compound	system	functional	remark	transition level above valence band of Si (+1/0) [eV]
an O vacancy near the interface of SiO2 on Si(001) (model 2)	0.2 Å into the amorphous SiO2 from interface 1, at a site bonded to 2 Si	r2SCAN	one site in one model; one charge is only metastable; the same calculation in HSE06 missed its lab check	-2.26